compound  space group  theory  remark  mixing energy relative to CaCuO2 and CaCdO2 in the P4/mmm structure [meV/atom]
Ca4Cd3CuO8  I4/mmm  GGA-PBEsol  doubtful: the cell and its end members may not have kept one structure  9.188